Computed values

Task: estimate the DFT-r2SCAN result for K2Cu4Am4S9 (space group C2/m).
Answer: net spin moment 1.3 μB/atom

Q: What does DFT-r2SCAN give for Pu2Hf2O5S2 (space group I4/mmm)?
A: The net spin moment is 0.9 μB/atom.